{"formula": "zinc-blende indium monophosphide", "case": "Vac_P–Si_In, charge state 0", "xc": "r2SCAN", "remark": "the vacancy's electrons may be shared out unevenly", "q_Bader(In) averaged over 2 atoms 2.8 Å from the defect center [e]": 0.60, "Bader charge of one P atom 3.0 Å from the defect center [e]": -0.97, "q_Bader(P) averaged over 2 atoms 3.1 Å from the defect center [e]": -0.97, "Bader charge of one In atom 3.4 Å from the defect center [e]": 0.75, "q_Bader(P) averaged over 2 atoms 4.1 Å from the defect center [e]": -0.81, "q_Bader(In) averaged over 2 atoms 4.2 Å from the defect center [e]": 0.82}
{"formula": "(111) facet of In2O3 in the bixbyite structure, hydroxylated to 3.4 bridging OH per nm²", "case": "surface In atom (bonded to 5 O; 1.5 Å below the adsorbate-free surface's top heavy atom) beside the adsorbed product of the step O-InMe2* + H2O → O-InMe(OH)* + CH4 (earlier: InMe3 binds at O-H and loses Me as CH4), at a coverage of 0.56/nm²", "xc": "r2SCAN on r2SCAN+rVV10 geometries", "remark": "the product may have lower forms", "net Bader charge of the indium atom in the ground state [e]": 1.88, "Bader charge of In with the core hole (hole charge included) [e]": 2.28}